DFT results

According to r2SCAN-D4/SMD//B3LYP-D4 with no outer waters, the aqueous 1:1 reaction of [In(H2O)6]³⁺ with the C7H4O3²⁻ anion yielding [In(C7H5O3)(OH)(H2O)4]⁺ plus H2O (ligand, in any protonation state: salicylate) (remark: the same calculation in ωB97M-V/SMD missed its lab check; the method's mean absolute error on like measurements is 8.8 log units) has a log stability constant (log₁₀ K) at 25 °C of 31.2.
At the ωB97M-V/SMD//B3LYP-D4 with 12 explicit outer waters plus a DLPNO-CCSD(T) correction found without them level, the reaction [Cu(H2O)4]⁺ + C6H4N3⁻ ⇌ [Cu(C6H4N3)(H2O)] + 3 H2O in aqueous solution (ligand, in any protonation state: benzotriazole) (remark: the same calculation in ωB97M-V/SMD missed its lab check; the method's mean absolute error on like measurements is 2.3 log units) shows a log stability constant (log₁₀ K) at 25 °C of 11.4.